* TiS3 in P21/m, F on S's site, site 2e at 0.74 0.25 0.45: hybrid DFT (HSE06) (remark: further charges may be stable) transition level above valence band (+1/0) 1.00 eV, transition level below conduction band (+1/0) 0.09 eV
* Zr3O3N2 in Cmcm, N vacancy: hybrid DFT (HSE06) transition level above valence band (+3/+2) 1.69 eV, transition level below conduction band (+3/+2) 2.39 eV
* CuIn₂PS₂ in No. 119, hydrogen interstitial: hybrid DFT (HSE06) transition level above valence band (+1/0) 0.97 eV, transition level below conduction band (+1/0) 0.01 eV
* YSeF in P21/m, Br on Se's site, site 2e at 0.16 0.25 0.99: hybrid DFT (HSE06) (remark: further charges may be stable) transition level above valence band (+1/0) 2.98 eV, transition level below conduction band (+1/0) 0.07 eV